formula	case	theory	remark	result
α-cristobalite SiO2 (101) with silanol number αOH = 4.9 nm⁻² (single silanols)	C atom (bonded to 2 H, O and C; one of 3 alike) of intact adsorbed Al(OEt)3, coverage 0.61 per nm²	PBEsol ΔSCF on r²SCAN+rVV10 geometries	not checked against measurements	core-level C 1s binding-energy shift (relative to C bonded to 2 H, O and C in gaseous Al(OEt)3) -0.36 eV
TiN(111) slab capped by a complete layer of NH in place of the next N plane	C atom (in C6H18N3Ti; bonded to 2 H, N and C; one of 2 alike) of the adsorbed product of the step N-Ti(NEtMe)3* + NH3 → N-Ti(NH2)(NEtMe)2* + HNEtMe (earlier: Ti(NEtMe)4 binds at N-H and loses NEtMe as HNEtMe), coverage 1.08 per nm²	RPBE ΔSCF on r²SCAN+rVV10 geometries	not checked against measurements; an idealized termination; the product may have lower forms; the hole is probably overscreened in this small cell	core-level C 1s binding-energy shift (relative to C bonded to 2 H, N and C in gaseous Ti(NEtMe)4, after adding the adsorbate-free surface's work function) -2.17 eV
hydroxylated monoclinic ZrO2(-111) surface (4.5 bridging OH/nm²)	C atom (in C12H33HfN4; bonded to 3 H and N; one of 4 alike) of reacted Hf(NEtMe)4 (turned into C12H33HfN4 (with H from the slab, on O and Zr)), coverage 0.75 per nm²	r²SCAN ΔSCF on r²SCAN+rVV10 geometries	not checked against measurements; other products may be lower	C 1s core-level shift (CLS) vs. C bonded to 3 H and N in gas-phase TEMAH, averaged over 4 such atoms -0.55 eV; ΔEIS(C 1s) relative to C bonded to 3 H and N in gaseous Hf(NEtMe)4, averaged over 4 such atoms 0.29 eV; ΔBE_final(C 1s) vs. gas-phase TEMAHf, C with 3 H and N neighbours, mean over 4 such atoms -0.84 eV
H_fcc/Ru(0001) at θ_H = 1	C atom (bonded to F, and to 3 Ru of the surface) of intact adsorbed CF, coverage 0.99 per nm²	r²SCAN ΔSCF on r²SCAN+rVV10 geometries	not checked against measurements; at best metastable, as a reacted form is lower; a bond of the surface opens	C 1s BE shift from C with 4 bonded H neighbors in CH4 vapor (WF of the adsorbate-free surface added) -0.86 eV; C 1s binding-energy shift excluding final-state relaxation, with the pre-adsorption surface work function added (reference: C bonded to 4 H in gas-phase CH4) 4.29 eV; final-state (FS) term of the C 1s CLS (ref. C bound to 4 H in CH4 gas, adsorbate-free surface WF added) -5.15 eV